Relaxed structures from a DFT study of As on Ga's site near the interface of Al2O3 on In0.5Ga0.5As(110)

They can include metastable forms and reference structures, such as a clean host or a free molecule. Learned potentials proposed many of the starting structures, and made any amorphous part.

A periodic cell (Al60As55Ga29H4In24O90, charge +1, net moment 1 μB), relaxed in HSE06:
262
Lattice="11.849 0 0 0 12.4576 0 0.4713 -0.3127 30.4117" pbc="T T T"
As 1.677 4.126 0.144
As 1.658 8.221 0.18
As 7.363 8.269 0.172
As 1.66 12.43 0.309
As 7.829 4.123 0.417
Ga 3.12 6.182 0.483
Ga 9.098 1.884 0.616
Ga 8.886 6.443 0.598
Ga 8.962 10.026 0.705
Ga 2.768 10.291 0.805
As 7.767 12.271 0.829
Ga 2.798 2.09 0.85
H 8.589 12.287 2.105
In 0.279 4.085 2.355
In 0.329 8.244 2.431
In 6.065 8.195 2.44
In 6.131 4.166 2.462
As 10.507 6.192 2.456
In 0.21 12.351 2.493
As 10.514 2.017 2.609
As 4.49 2.11 2.628
As 4.455 6.155 2.587
As 10.478 10.238 2.623
As 4.437 10.252 2.613
In 5.869 12.391 2.689
Ga 9.066 1.981 4.644
As 1.716 4.109 4.581
As 7.644 4.057 4.633
As 9.068 6.179 4.633
As 1.764 8.21 4.621
As 7.613 8.277 4.606
As 1.749 12.389 4.628
Ga 3.092 2.042 4.695
Ga 3.147 6.145 4.666
Ga 3.098 10.302 4.694
Ga 9.059 10.332 4.655
As 7.617 12.392 4.668
In 0.158 -0.058 6.707
As 10.388 1.999 6.729
In 0.148 4.056 6.674
As 4.466 6.151 6.741
In 0.149 8.269 6.673
As 4.488 10.318 6.726
As 10.393 10.331 6.72
In 6.071 -0.053 6.787
As 4.463 2.015 6.758
In 6.059 4.09 6.768
As 10.409 6.163 6.792
In 6.052 8.22 6.752
As 1.724 -0.061 8.795
Ga 3.078 2.025 8.836
Ga 9.035 2.007 8.828
As 1.697 4.094 8.788
As 7.659 4.075 8.828
Ga 3.071 6.165 8.791
As 1.709 8.244 8.77
As 7.664 8.249 8.801
Ga 3.091 10.318 8.776
Ga 9.028 10.333 8.796
As 7.656 -0.055 8.851
Ga 8.99 6.164 8.873
As 4.465 6.158 10.82
As 4.485 10.319 10.802
In 11.985 -0.057 10.887
In 6.038 -0.038 10.927
As 4.438 2.019 10.912
As 10.38 2.015 10.902
In 6.046 4.08 10.91
In 11.985 4.077 10.907
As 10.398 6.162 10.908
In 6.05 8.231 10.878
In 11.979 8.257 10.872
As 10.373 10.328 10.851
As 1.755 -0.09 12.944
Ga 3.111 6.17 12.881
As 1.758 8.254 12.909
Ga 3.159 10.321 12.875
Ga 8.913 10.351 12.861
As 7.584 -0.017 13.022
Ga 3.111 1.998 13.03
Ga 8.98 2.024 12.976
As 1.764 4.088 12.96
As 7.606 4.104 13.008
Ga 8.994 6.166 12.975
As 7.614 8.226 12.964
In 11.849 -0.114 14.888
In 11.939 8.321 14.936
As 10.269 10.29 14.863
As 4.583 10.388 14.88
As 10.458 2.049 14.969
In 12.037 4.102 15.045
As 4.383 6.162 14.985
As 10.432 6.171 15
In 5.999 4.085 15.115
In 6.002 8.213 15.054
As 4.455 1.999 15.158
In 6.227 -0.005 15.318
Ga 2.607 6.455 16.695
Ga 3.015 10.301 16.735
As 1.624 -0.089 16.916
Ga 8.922 10.276 16.933
Ga 2.799 2.039 17.026
As 7.901 3.856 16.965
Ga 9.008 6.041 17.014
As 1.367 8.484 17.138
As 7.57 8.083 17.173
Ga 9.56 1.799 17.279
As 1.485 4.258 17.324
As 7.809 -0.006 17.439
H 3.967 10.402 18
H 7.116 3.99 18.252
O 3.578 6.639 18.332
O 10.323 9.984 18.293
O 10.776 2.808 18.444
O 9.953 5.54 18.848
O 3.389 1.455 18.896
O 10.463 0.472 19.038
O 4.972 4.063 19.139
Al 11.309 4.419 19.073
Al 10.974 11.336 19.212
Al 2.092 0.139 19.286
Al 3.787 5.286 19.407
Al 3.854 7.849 19.576
Al 7.029 8.444 19.619
O 5.155 9.027 19.582
Al 9.727 9.102 19.729
O 8.038 9.871 19.689
O 0.785 11.176 19.727
O 8.751 7.659 19.869
Al 11.154 1.811 19.95
Al 4.012 2.684 19.991
O 6.256 11.565 20.07
O 2.769 4.085 20.231
Al 8.987 6.027 20.249
O 3.19 11.277 20.247
O 1.095 1.359 20.266
O 2.287 8.368 20.342
Al 4.846 10.613 20.332
O 5.925 2.299 20.417
Al 6.228 4.015 20.398
O 0.709 5.71 20.416
O 7.336 5.382 20.534
O 4.514 6.503 20.521
Al 1.877 10.107 20.532
O 10.932 3.602 20.723
O 11.27 8.534 20.674
Al 6.305 0.674 20.761
O 10.06 10.735 20.767
Al 8.083 11.196 20.768
Al 0.78 7.397 20.897
O 8.034 0.521 21.111
O 6.687 7.946 21.391
Al 1.65 4.619 21.488
Al 5.927 6.321 21.603
O 10.658 1.195 21.684
O 3.537 2.142 21.672
Al 1.846 1.789 21.788
O 5.434 4.502 21.916
O 9.819 5.929 21.863
Al 11.17 9.946 21.975
O 5.232 0.413 22.08
O 1.178 9.961 22.148
O 4.967 10.187 22.106
Al 9.003 1.406 22.227
Al 10.206 4.196 22.229
O 7.743 10.483 22.399
O 1.13 3.203 22.516
Al 6.442 9.253 22.545
O 8.738 3.139 22.604
O 2.61 5.439 22.717
O 0.562 7.084 22.709
O 1.405 0.507 22.958
Al 4.81 1.973 22.99
Al 10.622 7.154 22.99
Al 11.459 0.422 23.05
O 5.184 6.59 23.17
O 10.417 8.881 23.188
Al 4.75 11.607 23.236
Al 4.307 5.029 23.329
O 11.031 11.243 23.294
O 8.928 0.436 23.709
O 11.124 4.383 23.709
Al 1.951 9.666 23.71
O 2.878 8.185 23.828
O 6.438 1.969 23.886
Al 1.953 6.622 23.907
Al 7.943 11.387 23.949
O 4.265 3.417 24.04
Al 7.59 3.298 24.104
O 3.19 10.902 24.126
O 4.082 0.739 24.16
O 6.123 8.73 24.176
O 6.244 11.688 24.194
Al 0.457 2.993 24.285
O 11.171 1.558 24.361
Al 4.514 7.648 24.395
Al 2.339 0.567 24.478
O 10.114 6.706 24.608
Al 10.71 10.045 24.597
O 6.925 4.748 24.657
O 3.585 6.029 24.904
O 0.688 9.693 24.911
O 2.051 2.238 24.961
O 8.862 10.285 24.955
Al 9.501 1.281 25.215
Al 11.224 5.336 25.243
Al 5.997 0.68 25.258
O 8.812 2.915 25.345
O 0.896 6.396 25.381
Al 3.687 2.786 25.569
O 12.077 3.841 25.843
Al 6.542 8.5 25.89
O 2.048 -0.197 26.032
O 7.706 0.471 25.952
Al 3.312 11.026 25.96
O 7.514 7.005 26.066
Al 9.262 7.025 26.135
O 4.811 8.17 26.117
O 5.006 1.801 26.337
Al 6.839 5.305 26.283
O 4.912 11.459 26.311
O 10.767 10.317 26.379
Al 3.775 5.614 26.63
O 2.989 3.988 26.728
O 10.187 5.643 26.741
O 2.513 9.711 26.817
Al 0.651 9.947 26.76
Al 8.971 10.095 26.773
O 10.078 1.408 26.868
O 7.126 9.81 26.914
Al 8.969 3.04 27.145
O 5.363 5.434 27.075
Al 1.177 6.813 27.124
Al 1.317 3.667 27.222
O 9.441 8.364 27.263
O 2.892 6.962 27.428
O 7.715 4.294 27.482
Al 3.731 8.566 27.502
O 12.15 8.272 27.573
Al 7.905 0.333 27.71
Al 5.745 10.723 27.68
Al 1.754 0.328 27.794
O 0.938 1.982 27.809
O 0.739 5.264 27.935
O 0.499 11.466 27.952
O 9.061 11.462 27.969
Al 4.951 1.197 28.074
Al 11.079 1.855 28.22
O 6.273 -0.135 28.292
O 3.377 0.559 28.255
O 8.036 1.977 28.27
O 10.39 3.501 28.302
Al 10.853 5.2 28.317
O 4.732 9.569 28.479
Al 10.658 8.249 28.587
Al 10.716 11.476 28.749
Al 6.94 3.301 28.841
O 5.426 2.546 29.034
O 10.499 6.597 29.32
O 10.694 0.707 29.484
O 10.577 9.806 29.466
H 4.684 5.878 29.763

A periodic cell (Al60As55Ga29H4In24O90), relaxed in HSE06:
262
Lattice="11.849 0 0 0 12.4576 0 0.4713 -0.3127 30.4117" pbc="T T T"
As 1.74 4.123 0.09
As 1.726 8.258 0.131
As 7.362 8.266 0.18
As 1.654 12.452 0.307
As 7.818 4.136 0.431
Ga 3.162 6.198 0.468
Ga 9.076 1.903 0.643
Ga 8.922 6.456 0.584
Ga 8.956 10.023 0.715
Ga 2.817 2.095 0.848
Ga 2.786 10.323 0.806
As 7.753 12.277 0.829
H 8.582 12.285 2.101
In 0.286 4.114 2.271
As 10.552 6.195 2.344
In 0.336 8.229 2.353
In 6.133 4.171 2.495
In 6.072 8.212 2.462
In 0.186 12.363 2.487
As 10.515 2.044 2.614
As 4.478 2.12 2.643
As 4.459 6.167 2.593
As 10.481 10.23 2.622
As 4.427 10.264 2.629
In 5.863 12.402 2.71
As 1.68 4.124 4.555
As 1.728 8.213 4.598
As 7.595 8.291 4.623
As 1.73 12.396 4.626
Ga 9.041 2.012 4.65
Ga 3.062 2.059 4.7
As 7.633 4.07 4.657
Ga 3.123 6.155 4.66
As 9.102 6.191 4.654
Ga 3.071 10.302 4.701
Ga 9.034 10.319 4.654
As 7.628 12.403 4.67
In 0.137 -0.053 6.702
As 10.384 2.015 6.73
In 0.129 4.092 6.677
As 4.457 6.16 6.737
In 0.129 8.245 6.68
In 6.042 8.238 6.742
As 4.467 10.329 6.737
As 10.387 10.327 6.717
In 6.056 -0.044 6.773
As 4.44 2.022 6.768
In 6.047 4.09 6.761
As 10.392 6.168 6.887
As 1.706 -0.052 8.799
As 7.648 -0.046 8.843
Ga 3.068 2.026 8.843
Ga 9.024 2.021 8.819
As 1.698 4.098 8.785
As 7.651 4.09 8.834
Ga 3.068 6.173 8.785
As 7.656 8.25 8.806
As 1.712 8.258 8.769
Ga 3.082 10.332 8.784
Ga 9.016 10.335 8.786
Ga 9.008 6.172 8.925
As 4.464 6.166 10.822
As 4.483 10.331 10.811
As 10.363 10.332 10.85
In 11.971 -0.051 10.885
In 6.042 -0.031 10.922
As 4.437 2.023 10.921
As 10.373 2.027 10.901
In 6.045 4.086 10.909
In 11.983 4.087 10.898
In 6.049 8.241 10.875
In 11.977 8.262 10.864
As 10.395 6.17 10.967
As 1.749 -0.084 12.944
Ga 3.11 6.177 12.876
As 1.757 8.264 12.91
Ga 3.159 10.33 12.877
Ga 8.912 10.355 12.859
As 7.587 -0.009 13.024
Ga 3.111 2.003 13.03
Ga 8.979 2.036 12.971
As 1.765 4.093 12.959
As 7.602 4.113 13.019
Ga 8.996 6.175 13.011
As 7.609 8.232 12.974
In 11.848 -0.108 14.886
In 11.947 8.331 14.94
As 10.27 10.294 14.864
As 4.583 10.398 14.887
As 10.461 2.058 14.965
In 12.043 4.109 15.043
As 4.38 6.168 14.986
As 10.439 6.179 15.03
In 5.992 4.088 15.116
In 5.999 8.22 15.057
As 4.453 2 15.165
In 6.235 0.001 15.318
Ga 2.61 6.46 16.696
Ga 3.02 10.312 16.744
As 1.618 -0.084 16.925
Ga 8.927 10.28 16.933
Ga 2.801 2.039 17.029
As 7.898 3.865 16.972
Ga 9.015 6.047 17.029
As 1.375 8.491 17.146
As 7.572 8.085 17.178
Ga 9.55 1.823 17.263
As 1.488 4.261 17.329
As 7.818 0.002 17.442
H 3.972 10.42 18.01
H 7.131 3.976 18.273
O 3.585 6.639 18.332
O 10.33 9.984 18.293
O 10.774 2.806 18.446
O 3.395 1.455 18.902
O 9.958 5.54 18.856
O 10.467 0.467 19.053
O 4.976 4.064 19.142
Al 11.312 4.416 19.072
Al 10.983 11.335 19.212
Al 2.098 0.141 19.291
Al 3.789 5.286 19.408
Al 3.861 7.85 19.575
Al 7.037 8.444 19.621
O 5.162 9.028 19.582
Al 9.735 9.104 19.73
O 8.044 9.872 19.688
O 0.792 11.175 19.734
O 8.76 7.661 19.88
Al 11.158 1.81 19.952
Al 4.017 2.685 19.996
O 6.263 11.567 20.069
O 2.775 4.085 20.234
O 1.101 1.361 20.27
Al 8.993 6.027 20.257
O 2.297 8.369 20.344
Al 4.852 10.614 20.331
O 3.197 11.28 20.252
O 5.932 2.3 20.417
Al 6.233 4.017 20.399
O 0.719 5.713 20.418
O 7.341 5.385 20.538
O 4.519 6.503 20.521
Al 1.887 10.107 20.535
O 10.941 3.604 20.724
O 11.283 8.536 20.67
Al 6.31 0.675 20.761
O 10.066 10.731 20.766
Al 8.091 11.197 20.765
Al 0.79 7.398 20.898
O 8.039 0.521 21.113
O 6.691 7.947 21.392
Al 1.655 4.62 21.491
Al 5.931 6.322 21.605
O 10.664 1.202 21.689
O 3.542 2.145 21.677
Al 1.851 1.79 21.794
O 5.437 4.504 21.915
O 9.829 5.926 21.867
Al 11.182 9.947 21.971
O 5.232 0.413 22.075
O 4.971 10.186 22.103
Al 9.008 1.408 22.229
Al 10.215 4.193 22.234
O 1.19 9.959 22.151
O 7.75 10.483 22.393
O 1.136 3.205 22.519
Al 6.447 9.256 22.546
O 8.743 3.14 22.604
O 2.617 5.44 22.716
O 0.571 7.084 22.708
O 1.411 0.506 22.96
Al 4.816 1.971 22.995
Al 10.633 7.154 22.99
Al 11.464 0.425 23.054
O 5.19 6.59 23.173
O 10.426 8.881 23.181
Al 4.753 11.606 23.234
Al 4.312 5.029 23.332
O 11.04 11.243 23.287
O 8.939 0.437 23.707
O 11.131 4.378 23.715
Al 1.963 9.667 23.715
O 2.886 8.184 23.826
O 6.443 1.964 23.884
Al 1.96 6.623 23.91
Al 7.951 11.391 23.943
O 4.271 3.417 24.042
Al 7.592 3.293 24.107
O 3.201 10.902 24.131
O 4.086 0.734 24.158
O 6.128 8.73 24.176
O 6.252 11.686 24.181
Al 0.467 2.991 24.297
O 11.179 1.558 24.367
Al 4.52 7.648 24.399
Al 2.343 0.565 24.483
O 10.124 6.707 24.604
Al 10.719 10.046 24.59
O 6.931 4.747 24.654
O 3.587 6.028 24.901
O 0.695 9.693 24.906
O 8.87 10.286 24.941
O 2.061 2.237 24.956
Al 9.503 1.28 25.221
Al 11.234 5.333 25.247
Al 5.992 0.661 25.268
O 8.815 2.913 25.345
O 0.9 6.4 25.38
Al 3.69 2.79 25.573
O 7.712 0.466 25.947
O 12.095 3.843 25.852
Al 6.546 8.5 25.893
O 2.049 -0.196 26.037
Al 3.325 11.04 25.971
O 7.517 7.004 26.062
Al 9.266 7.023 26.128
O 4.814 8.172 26.118
O 5.012 1.806 26.332
Al 6.845 5.303 26.282
O 4.934 11.482 26.293
O 10.775 10.334 26.363
Al 3.775 5.615 26.63
O 2.99 3.99 26.73
O 10.179 5.629 26.726
O 2.524 9.72 26.814
Al 0.658 9.961 26.757
Al 8.98 10.107 26.76
O 10.08 1.41 26.87
O 7.136 9.819 26.898
Al 8.976 3.048 27.146
O 5.365 5.436 27.061
Al 1.179 6.825 27.126
O 9.448 8.377 27.235
Al 1.322 3.672 27.253
O 2.895 6.966 27.418
O 7.719 4.299 27.482
Al 3.732 8.571 27.511
O 12.154 8.289 27.558
Al 7.92 0.341 27.709
Al 5.763 10.737 27.667
Al 1.759 0.322 27.82
O 0.94 1.976 27.813
O 0.736 5.278 27.933
O 0.5 11.463 27.953
O 9.069 11.466 27.961
Al 4.961 1.203 28.071
O 3.397 0.541 28.232
Al 11.081 1.854 28.228
O 6.286 -0.126 28.284
O 8.042 1.985 28.265
O 10.399 3.505 28.298
Al 10.849 5.209 28.311
O 4.749 9.587 28.456
Al 10.658 8.268 28.568
Al 10.718 11.481 28.761
Al 6.95 3.306 28.855
O 5.433 2.553 29.023
O 10.488 6.624 29.267
O 10.692 0.706 29.486
O 10.575 9.811 29.46
H 4.742 5.89 29.762

A periodic cell (Al60As55Ga29H4In24O90, charge -1, net moment 1 μB), relaxed in HSE06:
262
Lattice="11.849 0 0 0 12.4576 0 0.4713 -0.3127 30.4117" pbc="T T T"
As 1.753 4.13 0.073
As 1.757 8.278 0.113
As 7.347 8.274 0.176
As 1.662 0.018 0.298
As 7.775 4.132 0.443
Ga 3.182 6.205 0.472
Ga 8.889 6.441 0.557
Ga 9.053 1.923 0.674
Ga 8.947 10.019 0.727
Ga 2.79 10.344 0.809
As 7.741 12.282 0.831
Ga 2.83 2.116 0.854
H 8.571 12.284 2.101
In 0.271 4.105 2.25
As 10.546 6.187 2.258
In 0.323 8.213 2.321
In 6.06 8.21 2.464
In 0.17 12.372 2.473
As 10.5 2.046 2.629
In 6.177 4.156 2.603
As 4.469 6.148 2.598
As 10.48 10.229 2.624
As 4.42 10.274 2.634
As 4.471 2.136 2.657
In 5.854 12.416 2.725
As 1.66 4.138 4.55
As 7.786 4.234 4.649
As 9.383 6.631 4.641
As 1.705 8.213 4.588
As 7.592 8.384 4.611
As 1.716 12.402 4.619
As 7.624 -0.008 4.672
Ga 3.045 2.069 4.707
Ga 8.961 2.089 4.652
Ga 3.117 6.168 4.656
Ga 3.052 10.301 4.702
Ga 9.011 10.381 4.652
In 0.119 -0.038 6.695
As 10.369 2.027 6.715
In 6.114 4.078 6.65
In 11.944 4.119 6.673
As 4.473 6.137 6.724
In 0.119 8.241 6.689
In 6.043 8.228 6.729
As 4.466 10.328 6.734
As 10.384 10.334 6.711
In 6.042 -0.031 6.762
As 4.443 2.047 6.766
As 10.393 6.195 6.971
As 1.708 -0.039 8.788
As 7.646 -0.038 8.834
Ga 3.069 2.043 8.834
Ga 9.02 2.039 8.803
As 1.696 4.109 8.774
As 7.63 4.092 8.82
Ga 3.079 6.18 8.767
As 7.658 8.245 8.805
As 1.732 8.275 8.767
Ga 3.09 10.346 8.783
Ga 9.009 10.339 8.771
Ga 9.009 6.157 8.966
As 4.464 6.172 10.82
In 11.982 8.265 10.847
As 4.489 10.343 10.816
As 10.363 10.334 10.842
In 6.05 -0.021 10.913
In 11.97 -0.045 10.867
As 4.435 2.026 10.924
As 10.373 2.034 10.894
In 6.043 4.089 10.893
In 11.985 4.096 10.884
In 6.05 8.248 10.864
As 10.397 6.176 11.006
As 1.745 -0.081 12.94
Ga 3.11 6.183 12.867
As 1.756 8.27 12.908
Ga 3.16 10.335 12.874
Ga 8.917 10.355 12.852
As 7.594 -0.003 13.022
Ga 3.11 2.004 13.025
Ga 8.984 2.044 12.959
As 1.766 4.096 12.955
As 7.601 4.119 13.016
Ga 9.001 6.18 13.034
As 7.608 8.235 12.975
In 11.848 -0.107 14.88
In 11.957 8.338 14.943
As 10.27 10.295 14.867
As 4.585 10.404 14.889
As 10.465 2.063 14.96
In 12.051 4.112 15.039
As 4.378 6.17 14.984
In 5.988 4.087 15.104
As 10.448 6.184 15.052
In 5.998 8.224 15.052
As 4.452 1.997 15.167
In 6.244 0.003 15.314
Ga 2.614 6.46 16.695
Ga 3.032 10.322 16.749
As 1.613 -0.086 16.931
Ga 8.928 10.28 16.935
Ga 2.803 2.034 17.031
As 7.891 3.873 16.971
Ga 9.02 6.049 17.038
Ga 9.538 1.842 17.244
As 7.569 8.082 17.181
As 1.389 8.497 17.153
As 1.49 4.257 17.333
As 7.823 0.007 17.445
H 3.986 10.445 18.015
H 7.136 3.968 18.28
O 3.589 6.63 18.333
O 10.33 9.974 18.297
O 10.769 2.797 18.448
O 3.396 1.445 18.91
O 9.958 5.531 18.867
O 10.466 0.454 19.07
O 4.975 4.054 19.147
Al 11.312 4.405 19.073
Al 10.984 11.325 19.216
Al 2.097 0.133 19.294
Al 3.786 5.274 19.407
Al 3.861 7.839 19.578
Al 7.036 8.434 19.622
O 5.159 9.018 19.583
Al 9.735 9.094 19.732
O 8.043 9.862 19.687
O 0.792 11.164 19.74
O 8.76 7.652 19.891
Al 11.156 1.8 19.954
Al 4.016 2.675 20.003
O 6.262 11.557 20.07
O 2.774 4.075 20.239
O 1.1 1.352 20.275
Al 8.993 6.017 20.265
Al 4.85 10.606 20.33
O 3.195 11.271 20.257
O 5.932 2.291 20.425
Al 6.232 4.008 20.405
O 0.722 5.703 20.422
O 2.299 8.357 20.351
O 7.34 5.376 20.544
O 4.517 6.491 20.524
Al 1.887 10.095 20.539
O 10.942 3.594 20.727
O 11.287 8.526 20.669
Al 6.308 0.665 20.765
O 10.064 10.716 20.77
Al 8.091 11.187 20.765
Al 0.792 7.388 20.903
O 8.036 0.511 21.118
O 6.686 7.938 21.394
Al 1.654 4.608 21.495
Al 5.926 6.313 21.61
O 10.664 1.196 21.696
O 3.539 2.137 21.683
Al 1.848 1.78 21.801
O 5.435 4.496 21.919
O 9.83 5.913 21.873
Al 11.185 9.935 21.972
O 5.223 0.4 22.073
O 4.967 10.175 22.103
Al 9.007 1.399 22.232
Al 10.217 4.179 22.24
O 1.192 9.946 22.155
O 7.748 10.471 22.391
O 1.133 3.195 22.524
Al 6.443 9.247 22.55
O 8.741 3.13 22.605
O 2.616 5.43 22.72
O 0.571 7.072 22.711
O 1.407 0.494 22.963
Al 4.812 1.958 23
Al 10.634 7.142 22.995
Al 11.46 0.415 23.06
O 5.187 6.581 23.178
O 10.426 8.869 23.178
Al 4.746 11.595 23.235
Al 4.311 5.018 23.339
O 11.041 11.232 23.284
O 8.941 0.426 23.707
O 11.13 4.362 23.723
Al 1.964 9.657 23.722
O 2.886 8.172 23.828
O 6.442 1.949 23.881
Al 1.958 6.611 23.916
Al 7.951 11.381 23.941
O 4.27 3.406 24.046
Al 7.588 3.28 24.11
O 3.2 10.892 24.139
O 4.082 0.72 24.158
O 6.124 8.719 24.179
O 6.252 11.675 24.17
Al 0.468 2.978 24.309
O 11.177 1.546 24.374
Al 4.516 7.637 24.407
Al 2.338 0.549 24.489
O 10.124 6.694 24.605
Al 10.718 10.034 24.588
O 6.928 4.735 24.651
O 3.583 6.015 24.903
O 0.692 9.676 24.905
O 8.869 10.274 24.933
O 2.062 2.223 24.953
Al 9.497 1.267 25.227
Al 5.985 0.638 25.273
O 8.81 2.901 25.346
Al 11.234 5.318 25.255
O 0.896 6.39 25.383
Al 3.686 2.78 25.578
O 7.713 0.449 25.943
O 12.103 3.831 25.861
Al 6.542 8.487 25.897
O 2.034 -0.211 26.04
Al 3.325 11.041 25.988
O 7.513 6.991 26.06
Al 9.263 7.009 26.129
O 4.811 8.16 26.123
O 5.012 1.797 26.326
Al 6.842 5.29 26.282
O 4.944 11.48 26.278
O 10.773 10.334 26.353
Al 3.767 5.602 26.634
O 2.984 3.978 26.733
O 10.167 5.606 26.72
O 2.524 9.713 26.815
Al 0.655 9.958 26.757
Al 8.981 10.101 26.752
O 10.073 1.4 26.874
O 7.137 9.812 26.889
O 5.359 5.423 27.053
Al 1.171 6.82 27.131
Al 8.972 3.043 27.151
O 9.447 8.373 27.217
Al 1.32 3.663 27.28
O 2.889 6.956 27.413
O 7.714 4.291 27.482
Al 3.725 8.562 27.524
O 12.148 8.287 27.551
Al 7.927 0.334 27.709
Al 5.769 10.732 27.66
O 0.936 1.959 27.82
Al 1.752 0.302 27.85
O 0.725 5.276 27.934
O 0.494 11.442 27.958
O 9.068 11.455 27.956
Al 4.962 1.191 28.066
O 3.408 0.503 28.199
Al 11.075 1.839 28.236
O 6.29 -0.132 28.276
O 8.032 1.979 28.26
O 10.399 3.494 28.295
Al 10.838 5.201 28.314
O 4.754 9.588 28.443
Al 10.648 8.268 28.561
Al 10.712 11.472 28.772
Al 6.941 3.298 28.863
O 5.421 2.545 29.011
O 10.467 6.628 29.235
O 10.69 0.689 29.484
O 10.566 9.803 29.457
H 4.755 5.894 29.757
